{"compound": "WP", "space_group": "P-6m2", "system": "+1.5% biaxial strain in the (0001) plane", "method": "PBEsol", "lowest optical phonon at the zone centre (negative if imaginary) [cm⁻¹]": 388.9}
{"compound": "hexagonal close-packed Zn", "system": "+0.75% biaxial strain in the (11-20) plane", "method": "vdW-DF", "lowest optical phonon at the zone centre (negative if imaginary) [cm⁻¹]": 98.24}
{"compound": "In2Al5As7", "space_group": "I-4m2", "method": "PET-MAD-S 1.6 (machine-learned potential)", "lowest optical phonon at the zone centre (negative if imaginary) [cm⁻¹]": 43.83}
{"compound": "La5Pb3", "space_group": "P6_3/mcm", "method": "PET-MAD-S 1.6 (machine-learned potential)", "lowest optical phonon at the zone centre (negative if imaginary) [cm⁻¹]": 26.55}
{"compound": "hexagonal CrSi2", "system": "-1.2% uniaxial strain along [0001]", "method": "PBEsol", "lowest optical phonon at the zone centre (negative if imaginary) [cm⁻¹]": 205.4}
{"compound": "ZrCoP", "space_group": "F-43m", "method": "PBE", "lowest optical phonon at the zone centre (negative if imaginary) [cm⁻¹]": 254.6}
{"compound": "KMgSb", "space_group": "P4/nmm", "system": "-3% biaxial strain in the (001) plane", "method": "PET-OMat-S (machine-learned potential)", "lowest optical phonon at the zone centre (negative if imaginary) [cm⁻¹]": 73.73}
{"compound": "TaSbO5", "space_group": "Cmcm", "method": "PET-MAD-S 1.6 (machine-learned potential)", "lowest optical phonon at the zone centre (negative if imaginary) [cm⁻¹]": 51.41}
{"compound": "KNaSbNbO6", "space_group": "F-43m", "system": "-1.5% biaxial strain in the (110) plane", "method": "PBE", "lowest optical phonon at the zone centre (negative if imaginary) [cm⁻¹]": -79.47, "mean electronic relative permittivity": 4.668, "long-wavelength refractive index (mean over directions)": 2.161}
{"compound": "Fe2Co4InGe", "space_group": "R-3m", "method": "SevenNet-0 (machine-learned potential)", "lowest optical phonon at the zone centre (negative if imaginary) [cm⁻¹]": 89.26}
{"compound": "Pb2TiHfO6", "space_group": "P4mm", "method": "SevenNet-0 (machine-learned potential)", "lowest optical phonon at the zone centre (negative if imaginary) [cm⁻¹]": -55.77}
{"compound": "Co2PtNiSi4", "space_group": "Pm", "method": "GFN1-xTB (tight binding)", "remark": "doubtful: it relaxed to a cell whose proportions differ from the given one's by over 8%", "lowest optical phonon at the zone centre (negative if imaginary) [cm⁻¹]": 84.91}
{"compound": "GeSnSe4", "system": "isolated sheet, +2.4% biaxial strain in its plane", "method": "PBE", "lowest optical phonon at the zone centre (negative if imaginary) [cm⁻¹]": 64.23}
{"compound": "In8P7As", "space_group": "R3", "method": "GFN1-xTB (tight binding)", "lowest optical phonon at the zone centre (negative if imaginary) [cm⁻¹]": 35.31}
{"compound": "Sc4YB2N7", "space_group": "Cm", "method": "PET-OMat-S (machine-learned potential)", "lowest optical phonon at the zone centre (negative if imaginary) [cm⁻¹]": 114.4}
{"compound": "AlN", "system": "-1.6% uniaxial strain along [0001]", "method": "r²SCAN", "lowest optical phonon at the zone centre (negative if imaginary) [cm⁻¹]": 255.0}
{"compound": "ZrSi5C6", "space_group": "P31m", "method": "PBE", "lowest optical phonon at the zone centre (negative if imaginary) [cm⁻¹]": 165.6, "mean electronic relative permittivity": 9.106, "long-wavelength refractive index (mean over directions)": 3.018}
{"compound": "TiMoN2", "space_group": "P-6m2", "method": "PET-MAD-S 1.6 (machine-learned potential)", "lowest optical phonon at the zone centre (negative if imaginary) [cm⁻¹]": 191.9}
{"compound": "GaAlN2", "space_group": "R3m", "method": "PBE", "lowest optical phonon at the zone centre (negative if imaginary) [cm⁻¹]": 185.9}
{"compound": "NbSiO4", "space_group": "Cmmm", "method": "PBE", "lowest optical phonon at the zone centre (negative if imaginary) [cm⁻¹]": 162.4}
{"compound": "NaBaZrNbO6", "space_group": "F-43m", "method": "SevenNet-0 (machine-learned potential)", "lowest optical phonon at the zone centre (negative if imaginary) [cm⁻¹]": -54.79}
{"compound": "RuNiSi", "space_group": "F-43m", "method": "PET-OMat-S (machine-learned potential)", "lowest optical phonon at the zone centre (negative if imaginary) [cm⁻¹]": 214.8}
{"compound": "MgCl2", "system": "isolated sheet", "method": "AM05", "lowest optical phonon at the zone centre (negative if imaginary) [cm⁻¹]": 153.0}
{"compound": "Pb2TiNbSe6", "space_group": "P-3m1", "method": "PBE", "lowest optical phonon at the zone centre (negative if imaginary) [cm⁻¹]": -83.80}